Calculated properties

## TaNb$_4$V$_2$N$_7$ (tantalum niobium vanadium nitride) (P-6m2), C substituting for N (site 2 of 4), C doping level: 3.57%
HSE results
remark: doubtful
M$_{tot}$ per cell: 0.500 Bohr magnetons
largest atomic spin magnetic moment: 0.028 Bohr magnetons

## ordered MgGa$_{1.5}$Al$_{0.5}$O$_4$ (R3m), neutral Mg-on-Ga antisite, periodic cell with 28 atoms
r²SCAN results
M$_{tot}$ per cell: 1 Bohr magnetons
largest atomic spin magnetic moment: 0.311 Bohr magnetons

## Ag$_2$HgSnS$_2$Te$_2$ (C2), Tl substituting for Hg, 1 in every 4 substituted
HSE results
remark: doubtful
M$_{tot}$ per cell: 0.500 Bohr magnetons
largest atomic spin magnetic moment: 0.100 Bohr magnetons

## SrCaNI (P6$_3$mc), neutral missing I atom, periodic cell with 32 atoms
PBEsol+D3(BJ) results
remark: doubtful: the moment doesn't fit the electron count, so bands are partly filled on this k-mesh
M$_{tot}$ per cell: 0.778 Bohr magnetons
largest atomic spin magnetic moment: 0.011 Bohr magnetons

## Gd$_3$InO$_6$ (gadolinium indium oxide) (Cmc2$_1$), Hg substituting for In, 1 in every 4 substituted
GGA-PBEsol results
M$_{tot}$ per cell: 83 Bohr magnetons
largest atomic spin magnetic moment: 6.850 Bohr magnetons

## Ac$_2$MnO$_2$Se$_2$ (P-1), neutral missing Ac atom, periodic cell with 28 atoms
r²SCAN results
M$_{tot}$ per cell: 1 Bohr magnetons
largest atomic spin magnetic moment: 4.099 Bohr magnetons

## Y$_3$NbO$_7$ (yttrium niobium oxide) (C222$_1$), neutral missing Y atom (7-fold site), periodic cell with 44 atoms
r²SCAN results
M$_{tot}$ per cell: 3 Bohr magnetons
largest atomic spin magnetic moment: 0.818 Bohr magnetons

## CaAgSeCl (R-3m), Pb substituting for Ag, 1 in every 8 substituted
r2SCAN+rVV10 results
M$_{tot}$ per cell: 0.949 Bohr magnetons
largest atomic spin magnetic moment: 0.108 Bohr magnetons

## BaHf$_2$O$_5$ (barium hafnium oxide) (C2/m), H substituting for O (site 5 of 8), 1 in every 30 substituted
r²SCAN results
remark: doubtful
M$_{tot}$ per cell: 0.333 Bohr magnetons
largest atomic spin magnetic moment: 0.035 Bohr magnetons

## NaLuRuH$_6$ (sodium lutetium ruthenium hydride) (F-43m), Hf substituting for Lu, 1 in every 4 substituted
GGA-PBEsol results
remark: doubtful: the moment doesn't fit the electron count, so bands are partly filled on this k-mesh
M$_{tot}$ per cell: 0.549 Bohr magnetons
largest atomic spin magnetic moment: 0.073 Bohr magnetons

## Sn$_3$PtS$_5$Se$_3$ (Pm), N substituting for S (site 1 of 5), 1 in every 10 substituted
PBEsol+SOC results
M$_{tot}$ per cell: 0.913 Bohr magnetons
largest atomic spin magnetic moment: 0.460 Bohr magnetons
magnitude of the largest atomic orbital magnetic moment: 0.004 Bohr magnetons

## Sc7NiBr12 (R-3), neutral Br vacancy (site 2 of 2), 40-atom cell
GGA-PBEsol results
M$_{tot}$ per cell: 2.989 Bohr magnetons
largest atomic spin magnetic moment: 0.565 Bohr magnetons